First-principles data

* Ti₃TaN (Pm-3m, no. 221): RPA@r2SCAN E_f -0.71 eV atom⁻¹
* Y₃As₂Bi (P-3m1, no. 164): MACE-MPA-0 (machine-learned potential) E_f -1.32 eV atom⁻¹
* KNaCu₂Br₄ (I222, no. 23): DFT (PBEsol) E_f -1.02 eV atom⁻¹
* ZnMoS₄ (P2/c, no. 13): SCAN+rVV10 (remark: doubtful: the cell isn't fully relaxed) E_f -0.48 eV atom⁻¹